Simulation summary

Measurements on YAg2 (I4/mmm) find a = 3.701, c = 9.201 Å (MoSi2 type). YAg₂ [I4/mmm, #139] was studied in DFT-LDA, where its lattice constant a equals 3.631 Å and its lattice constant c equals 8.992 Å. Experiment gives LaH2 (Fm-3m) a = 5.663 Å (cubic, 0 K). cubic LaH₂ was studied in r2SCAN+rVV10, where its lattice constant a equals 5.647 Å.